Simulation summary

r2SCAN gives the (10-1) GaCo2Fe8 surface in C2/m, monoclinic a surface energy per unit area of 2.29 J m-2. r2SCAN gives the (103) Cu2YSi2 surface in I4/mmm, tetragonal a surface energy per unit area of 1.42 J m-2.